Simulation summary

At the SevenNet-l3i5 (machine-learned potential) level, HfZrRu2O8 (space group C222) (remark: not the ground state) shows a lowest optical phonon at the zone centre (negative if imaginary) of 41.15 cm⁻¹.

According to SevenNet-0 (machine-learned potential), Ru3Ir (space group Pmm2) has a volume of 14.1 Å³/atom.